Computed values

r2SCAN meta-GGA gives the (100) surface of Hf2Rh2In (P4/mbm) (3.8 Å film) a specific surface energy of 1.87 J/m².

DFT (PBEsol) gives orthorhombic Sr4Se3Te (Pmmm) a G_VRH of 26.99 GPa, a Young's modulus E in the Hill approximation of 66.82 GPa, a VRH Poisson's ratio of 0.238, a polycrystalline longitudinal sound velocity of 4.070 km/s, a shear sound speed (polycrystalline) of 2.387 km/s and a Debye temperature from elastic wave velocities of 249.9 K.

r2SCAN meta-GGA predicts that Na substituting for Ca (site 2 of 2) in Ca2ScAgTe4 (P2/m) (1 in 8) has a unit-cell edge length a of 7.577 Å, a lattice parameter b of 4.303 Å, a c-axis length of 7.677 Å, an average distance from the impurity site to the 6 nearest atoms of 3.180 Å and a ΔV_atom/V_atom of -0.527 %.

r2SCAN meta-GGA gives As substituting for Sb in Y5Sb3 (P63/mcm) (1 in 12) a substitutional energy of -0.26 eV.

DFT (PBEsol) gives a Zn substitutional on W (Zn_{W}) in monoclinic BaWO4 (C2/c) (1 in every 4 substituted) a substitutional energy of 12.23 eV.

r2SCAN meta-GGA gives rhombohedral RbSbTe2(11-20) (R3m) (8.9-Å-thick slab) an ionisation energy of 4.19 eV.

r2SCAN meta-GGA predicts that hexagonal V4ZnC2S(11-20) (P-6m2) (6.0-Å-thick slab) has an electronic density of states near the Fermi level (within about 0.2 eV) of 0.776 states/eV per atom.

r2SCAN+D3(BJ) predicts that a neutral Al antisite on the I site (Al_{I}) (next to 5 La) in triclinic La3Al2I2 (P-1) (28-atom host supercell, chemical potentials taken from the elemental phases) has an E_f of 4.26 eV.

HSE06 hybrid DFT gives orthorhombic ThTlAuSeS2 (Cmcm) a 50th-percentile optical transition energy of 5.145 eV.

BEEF-vdW gives the (10-10) surface of YbNiAl (P-62m) (17.1 Å film) a work function of 3.03 eV.

HSE06 hybrid DFT predicts that a Cu substitutional on Au (Cu_{Au}) in tetragonal Sc3NiAu2 (P4/mmm) (1 in every 8 substituted) has a substitutional energy of 1.04 eV.

MACE-MPA-0 (machine-learned potential) predicts that monoclinic Fe2Sc4SiGe3 (Cm) has a ΔE_f of -0.62 eV/atom.

AM05 gives tetragonal CaMgGa3(100) (I-4m2) (6.3-Å-thick slab) (remark: doubtful: the cells may differ in a second way, such as a distortion that only some of them made, so their differences needn't come from the stated change) an electronic density of states near the Fermi level (within about 0.2 eV) of 0.675 states/eV per atom.

HSE06 hybrid DFT predicts that the (010) surface of BaN6 (P21/m) (6.5 Å film) has an ionisation energy of 5.89 eV.

DFT (PBEsol) predicts that CrCo2 (Cmcm) has a bulk modulus of 294 GPa.

HSE06 hybrid DFT predicts that rhombohedral RbTlI2 (R-3m) has a theoretical electronic band gap of 3.89 eV.

WC predicts that omega-phase Ti has an electronic density of states near the Fermi level (within about 0.4 eV) of 1.190 states/eV per atom.

r2SCAN+rVV10 predicts that Ni substituting for Ag in AgBC4N4 (P-43m) (1 in 4) has a net spin magnetisation per cell of 1 μB and a maximum site-projected spin moment of 1.006 μB.

GW (G0W0 from r2SCAN) predicts that Na substituting for Rb in Rb2CdFCl3 (Immm) (1 in 10) has a theoretical largest energy gap near the Fermi level of 6.163 eV and a theoretical energy of the lowest unoccupied state relative to the highest occupied state of 6.163 eV.

HSE06 hybrid DFT gives orthorhombic Ag2In3Bi(110) (Fmm2) (4.9-Å-thick slab) (remark: doubtful: it includes the strain energy of another functional's geometry) a specific surface energy of 0.44 J/m².

PET-MAD-S 1.6 (machine-learned potential) predicts that monoclinic Pd8AuIn2(001) (C2/m) (18.1-Å-thick slab) has a specific surface energy of 1.50 J/m².

TASK gives orthorhombic ZnY2GeN4 (Fmm2) a theoretical electronic band gap of 1.75 eV.

MEAM (force field) predicts that tetragonal Mn8Co(110) (I4/mmm) (10.4-Å-thick slab) has a specific surface energy of 1.57 J/m².

optB86b-vdW predicts that a Fe substitutional on Ni (Fe_{Ni}) in monoclinic NbNi2Al5 (C2/m) (1 in every 8 substituted) (remark: doubtful: it includes the strain energy of another functional's geometry) has a substitutional energy of 0.38 eV.

r2SCAN meta-GGA predicts that rhombohedral NpRh3 (R-3m) has a theoretical electronic band gap of 0.00 eV. When NpRh3 (Pm-3m) is measured, the band gap is 0 eV (a metal, no gap).

HSE06 hybrid DFT gives orthorhombic In5SbP2S3 (Pmm2) a volume of 28.5 Å³/atom.

r2SCAN meta-GGA predicts that hexagonal YCuIn (P-62m) has a volume of 20.9 Å³/atom.

DFT (PBEsol) predicts that a thin (110)-oriented layer of Sr3MgIn2 (roughly 9 Å in thickness, outermost In sites occupied by Cd) (remark: doubtful) has an electronic density of states near the Fermi level (within about 0.2 eV) of 0.920 states/eV per atom.

HSE06 hybrid DFT gives an Al substitutional on Cr (Al_{Cr}) in 2H-CrS2 (1 in every 8 substituted) (remark: doubtful: it includes the strain energy of another functional's geometry) a substitutional energy of -1.58 eV.

DFT (PBEsol) predicts that tetragonal Nb4WMo5 (P4/mmm) has a minimum optical phonon frequency ω_min at the Γ point (imaginary modes negative) of 52.21 cm-1.

HSE06 hybrid DFT gives a neutral Ni vacancy (V_{Ni}) in tetragonal TiNiGe (P4/nmm) (24-atom host supercell, chemical potentials taken from the elemental phases) (remark: doubtful: it includes the strain energy of another functional's geometry) an E_f of 1.48 eV.

r2SCAN meta-GGA gives hexagonal BaSrAg8Zn2 (P-6m2) a volume of 21.6 Å³/atom.